* Ni₂Ga (P6₃/mmc, no. 194): r²SCAN mass per unit volume 9.05 g cm⁻³, energy above the lowest-energy combination of other phases 31 meV per atom, crystal binding energy relative to isolated atoms 4.35 eV/atom, D(EF) 0.39 per eV per atom
* NaMnV₂S₆ (C2/m, no. 12): r²SCAN mass per unit volume 3.04 g cm⁻³, energy above the lowest-energy combination of other phases 4 meV per atom, crystal binding energy relative to isolated atoms 4.23 eV/atom
* La₃Y₂NiPb₃ (P6₃/mcm, no. 193): PBE mass per unit volume 7.78 g cm⁻³, energy above the lowest-energy combination of other phases 52 meV per atom, crystal binding energy relative to isolated atoms 4.38 eV/atom, D(EF) 1.13 per eV per atom
* Fe(OH)₂F (Cc, no. 9): r2SCAN+U mass per unit volume 3.35 g cm⁻³, energy above the lowest-energy combination of other phases 14 meV per atom
* Tl2TiBr6 (P4/mnc): r2SCAN+rVV10 mass per unit volume 5.81 g cm⁻³, energy above the lowest-energy combination of other phases -49 meV per atom, crystal binding energy relative to isolated atoms 3.27 eV/atom
* cobalt chromate (Cmcm, no. 63): r²SCAN mass per unit volume 4.17 g cm⁻³, crystal binding energy relative to isolated atoms 4.91 eV/atom; vs expt.: CoCrO4 (phase not stated): density = 4 g/cm³ (298 K)
* potassium tetrachlorochromate(II) (Cmce, no. 64): PBE mass per unit volume 2.30 g cm⁻³, energy above the lowest-energy combination of other phases 32 meV per atom, crystal binding energy relative to isolated atoms 3.24 eV/atom
* Cs4Mo2O7(O2) (Cm): r2SCAN+U mass per unit volume 4.29 g cm⁻³, energy above the lowest-energy combination of other phases 43 meV per atom
* Ni₂Co₃O₈ (R3̄m, no. 166): r²SCAN mass per unit volume 5.50 g cm⁻³, energy above the lowest-energy combination of other phases 63 meV per atom, crystal binding energy relative to isolated atoms 4.67 eV/atom, D(EF) 0.20 per eV per atom
* ScIn (Pm3̄m, no. 221): PBE mass per unit volume 5.86 g cm⁻³, crystal binding energy relative to isolated atoms 3.64 eV/atom, D(EF) 0.63 per eV per atom
* KCr₃SiO₈ (Cm, no. 8): PBEsol mass per unit volume 4.39 g cm⁻³
* HfFe₂P₂ (I4/mmm, no. 139): r²SCAN mass per unit volume 9.43 g cm⁻³, crystal binding energy relative to isolated atoms 5.22 eV/atom, D(EF) 0.39 per eV per atom
* VCr₂B₂C (Cmmm, no. 65), ISPIN = 1: r²SCAN mass per unit volume 6.10 g cm⁻³, crystal binding energy relative to isolated atoms 5.75 eV/atom, D(EF) 0.462 per eV per atom
* Na3SbS4 (I-43m): r²SCAN mass per unit volume 2.87 g cm⁻³, energy above the lowest-energy combination of other phases 5 meV per atom, crystal binding energy relative to isolated atoms 3.13 eV/atom
* Na3ZnO(PO4) (P21): r²SCAN mass per unit volume 3.08 g cm⁻³, energy above the lowest-energy combination of other phases 71 meV per atom, crystal binding energy relative to isolated atoms 4.38 eV/atom
* Ti₄CBi₂ (Pmma, no. 51): r2SCAN+rVV10 mass per unit volume 8.22 g cm⁻³, crystal binding energy relative to isolated atoms 4.95 eV/atom, D(EF) 0.73 per eV per atom
* BeAl₂S₄ (I4̄, no. 82): r2SCAN+rVV10 mass per unit volume 2.40 g cm⁻³, energy above the lowest-energy combination of other phases 8 meV per atom, crystal binding energy relative to isolated atoms 4.63 eV/atom
* Y₂Co₁₅Cu₂ (C2/m, no. 12): r²SCAN mass per unit volume 8.16 g cm⁻³, energy above the lowest-energy combination of other phases 19 meV per atom, crystal binding energy relative to isolated atoms 4.64 eV/atom, D(EF) 0.72 per eV per atom
* LiBeBN2 (I-4m2): r2SCAN+rVV10 mass per unit volume 1.94 g cm⁻³, energy above the lowest-energy combination of other phases 210 meV per atom, crystal binding energy relative to isolated atoms 5.26 eV/atom
* YMnCo₄ (P6̄m2, no. 187): r²SCAN mass per unit volume 7.36 g cm⁻³, crystal binding energy relative to isolated atoms 4.50 eV/atom, D(EF) 0.54 per eV per atom
* NaAg3Te2 (P21): PBE mass per unit volume 6.72 g cm⁻³, energy above the lowest-energy combination of other phases 38 meV per atom, crystal binding energy relative to isolated atoms 2.52 eV/atom, D(EF) 0.006 per eV per atom
* Tl2HgO2 (C2/m): r2SCAN+rVV10 mass per unit volume 10.17 g cm⁻³, crystal binding energy relative to isolated atoms 2.83 eV/atom
* Na₆Ga₅As₅O₃ (R3m, no. 160): r²SCAN mass per unit volume 4.17 g cm⁻³, energy above the lowest-energy combination of other phases 25 meV per atom, crystal binding energy relative to isolated atoms 3.28 eV/atom
* Cs2LiMoF5 (P4/mmm): r2SCAN+U mass per unit volume 4.58 g cm⁻³, energy above the lowest-energy combination of other phases 165 meV per atom